Calculated properties

Crystal & Space group & Case & Method & Remark & Energy of substitution [eV] \\
\hline
α-GeTe & R3m & Ga substituting for Ge, 1 in 16 & r2SCAN & doubtful & -0.1 \\
Si$_2$CGe & R3m & vanadium-on-silicon substitution (3-fold site), 1 out of 14 & revPBE & doubtful: it includes the strain energy of another functional's geometry & -0.8 \\
NbMoS2Se2 & P3m1 & As substituting for Se (next to 3 Mo), 1 in 8 & rev-vdW-DF2 & doubtful: it includes the strain energy of another functional's geometry & 1.4 \\
ordered CdS$_{0.5}$Se$_{0.5}$ & R3m & arsenic-on-sulfur substitution, biaxially strained by +0.5% in the (0001) plane ({111} in cubic notation), substituted fraction 1/7 & MACE-MPA-0 (machine-learned potential) & - & 1.3 \\
InTe & I4/mcm & Se substituting for Te, 1 in 16 & PET-OMat-S (machine-learned potential) & - & -0.2 \\
ZrAg & R$\bar{3}$m & scandium-on-zirconium substitution, 1 out of 16 & PBEsol & - & 0.0 \\
Cd4SSe2Te & P3m1 & In substituting for Cd (next to 1 S and 3 Se), 1 in 16 & PBEsol & - & 0.7 \\
ordered Ga$_{0.25}$Al$_{0.75}$N & Pm & oxygen-on-nitrogen substitution (site 1 of 4), 1 out of 16 & SevenNet-0+D3(BJ) (machine-learned potential) & - & -2.0 \\
wurtzite AlAs & - & zinc-on-aluminum substitution, 1 out of 18 & r2SCAN & doubtful & 1.4 \\
SnSiS4 & P-4m2 & As substituting for S (next to 2 Si), 1 in 16 & MACE-MPA-0+D3(BJ) (machine-learned potential) & - & 1.5 \\
WMoC & I$\bar{4}$m2 & silicon-on-carbon substitution (next to 2 Mo and 4 W), 1 out of 10 & SevenNet-0 (machine-learned potential) & - & 2.7 \\
Hg2ZnTe3 & P1 & Bi substituting for Te (site 5 of 6), 1 in 12 & r2SCAN & - & 1.3 \\
TiPtSe$_3$Te & - & phosphorus-on-tellurium substitution in a sheet, 1 out of 6 & PBEsol & - & 0.7 \\
CoNi$_3$Si$_8$ & Cmmm & silver-on-nickel substitution (site 1 of 2), 1 out of 6 & optB88-vdW & - & 3.3 \\
WGeSi & I4mm & manganese-on-tungsten substitution, 1 out of 9 & PBE & - & 0.4 \\
CaN$_2$ & I4/mmm & boron-on-nitrogen substitution, 1 out of 16 & MACE-MPA-0 (machine-learned potential) & - & 0.3 \\